[r²SCAN+U] Ba3CrTa2O9 in C2/m: O 2p electron count per atom (filled states) = 5.0, centroid of the occupied O 2p PDOS (E_VBM = 0) = -4.72 eV
[r2SCAN] BaBr2·2H2O in C2/c: Br 4p electron count per atom (filled states) = 5.7, centroid of the occupied Br 4p PDOS (E_VBM = 0) = -0.76 eV
[r2SCAN] Sc10Ga3Bi3 in P-62m: Bi 6s electron count per atom (filled states) = 1.6, occupied Bi 6s band center relative to the Fermi level = -11.84 eV, Bi 6p electron count per atom (filled states) = 3.9, occupied Bi 6p band center relative to the Fermi level = -3.38 eV
[r2SCAN] Sr2Pd12Ga7 in P-6: Pd 4d electron count per atom (filled states) = 9.3, occupied Pd 4d band center relative to the Fermi level = -3.18 eV, Ga 4s electron count per atom (filled states) = 1.3, occupied Ga 4s band center relative to the Fermi level = -6.75 eV, Ga 4p electron count per atom (filled states) = 2.1, occupied Ga 4p band center relative to the Fermi level = -3.28 eV
[r2SCAN] ZrBeSi in P6_3/mmc: Zr 4d electron count per atom (filled states) = 3.1, occupied Zr 4d band center relative to the Fermi level = -2.57 eV, Si 3p electron count per atom (filled states) = 2.8, occupied Si 3p band center relative to the Fermi level = -3.70 eV
[r2SCAN] Li2Pd(IO3)6 in P3: Pd 4d electron count per atom (filled states) = 7.9, centroid of the occupied Pd 4d PDOS (E_VBM = 0) = -3.76 eV, I 5p electron count per atom (filled states) = 2.2, centroid of the occupied I 5p PDOS (E_VBM = 0) = -5.06 eV, O 2p electron count per atom (filled states) = 4.9, centroid of the occupied O 2p PDOS (E_VBM = 0) = -2.46 eV
[r2SCAN] CaIn2F8 in C2/m: In 5s electron count per atom (filled states) = 0.4, centroid of the occupied In 5s PDOS (E_VBM = 0) = -3.96 eV, In 5p electron count per atom (filled states) = 0.5, centroid of the occupied In 5p PDOS (E_VBM = 0) = -2.38 eV, F 2p electron count per atom (filled states) = 5.7, centroid of the occupied F 2p PDOS (E_VBM = 0) = -1.23 eV
[r²SCAN+rVV10] HfGeTe4 in Cmc2_1: Hf 5d electron count per atom (filled states) = 3.0, Ge 4s electron count per atom (filled states) = 1.6, centroid of the occupied Ge 4s PDOS (E_VBM = 0) = -8.35 eV, Ge 4p electron count per atom (filled states) = 2.4, Te 5s electron count per atom (filled states) = 1.8, centroid of the occupied Te 5s PDOS (E_VBM = 0) = -11.31 eV
[r2SCAN] ZrCoCuIn in F-43m: Zr 4d electron count per atom (filled states) = 3.3, occupied Zr 4d band center relative to the Fermi level = -2.48 eV, Co 3d electron count per atom (filled states) = 7.8, occupied Co 3d band center relative to the Fermi level = -2.39 eV, Cu 3d electron count per atom (filled states) = 9.7, occupied Cu 3d band center relative to the Fermi level = -3.62 eV
[r²SCAN+rVV10] Cs2UAs2S6 in C2/m: Cs 5p electron count per atom (filled states) = 6.0, centroid of the occupied Cs 5p PDOS (E_VBM = 0) = -7.51 eV, U 6d electron count per atom (filled states) = 2.9, U 5f electron count per atom (filled states) = 2.8, centroid of the occupied U 5f PDOS (E_VBM = 0) = -1.20 eV, As 4s electron count per atom (filled states) = 1.7
[r2SCAN] V2Mn2Fe2GeSi in P-4m2: Ge 4s electron count per atom (filled states) = 1.3, occupied Ge 4s band center relative to the Fermi level = -10.54 eV, Ge 4p electron count per atom (filled states) = 3.2, occupied Ge 4p band center relative to the Fermi level = -4.86 eV, Si 3p electron count per atom (filled states) = 3.1, occupied Si 3p band center relative to the Fermi level = -4.75 eV
[r2SCAN] Y6Fe2Bi in Immm: Bi 6p electron count per atom (filled states) = 3.8, occupied Bi 6p band center relative to the Fermi level = -3.15 eV
[r2SCAN] PdSnSe in P2_13: Pd 4d electron count per atom (filled states) = 9.1, occupied Pd 4d band center relative to the Fermi level = -3.34 eV, Sn 5s electron count per atom (filled states) = 1.5, occupied Sn 5s band center relative to the Fermi level = -6.94 eV, Sn 5p electron count per atom (filled states) = 2.2, occupied Sn 5p band center relative to the Fermi level = -3.01 eV
[r²SCAN+rVV10] RbTl2IrBr6 in Pmmn: Rb 4p electron count per atom (filled states) = 6.0, centroid of the occupied Rb 4p PDOS (E_VBM = 0) = -10.74 eV, Tl 6s electron count per atom (filled states) = 2.0, centroid of the occupied Tl 6s PDOS (E_VBM = 0) = -4.12 eV, Tl 6p electron count per atom (filled states) = 0.8, Ir 5d electron count per atom (filled states) = 7.6
[r2SCAN] CaCo2GeAs in I4mm: Co 3d electron count per atom (filled states) = 8.0, occupied Co 3d band center relative to the Fermi level = -1.95 eV, Ge 4s electron count per atom (filled states) = 1.5, occupied Ge 4s band center relative to the Fermi level = -9.21 eV, Ge 4p electron count per atom (filled states) = 3.3, occupied Ge 4p band center relative to the Fermi level = -3.52 eV
[r2SCAN] RbNpN2 in C2/m: Rb 4p electron count per atom (filled states) = 5.9, centroid of the occupied Rb 4p PDOS (E_VBM = 0) = -12.68 eV, Np 6d electron count per atom (filled states) = 1.8, centroid of the occupied Np 6d PDOS (E_VBM = 0) = -3.50 eV, Np 5f electron count per atom (filled states) = 3.9, centroid of the occupied Np 5f PDOS (E_VBM = 0) = -1.29 eV